HSE06 run on an O vacancy near the interface of amorphous Al2O3 on bixbyite In2O3(001), 3.1 Å into the amorphous Al2O3 from interface 2, at a site bonded to 3 Al (remark: one site in one model; one charge is only metastable; not converged with the cell's size; a lower structure may be missing; this method missed its lab check; includes rebonding) finished: configuration coordinate displacement ΔQ for the +2/0 transition = 16.5 amu^½ Å
HSE06 run on α-quartz silica [No. 154], O vacancy defect next to an O vacancy defect, net spin moment: 1 μB for charge +3, 0 μB for charge +2, metastable defect configuration for charge +2 (remark: one charge is never the lowest (negative U); an unsure charge correction) finished: configuration coordinate displacement ΔQ for the +3/+2 transition = 10.91 amu^½ Å, maximum atomic displacement between charge states +3 and +2 = 1.75 angstrom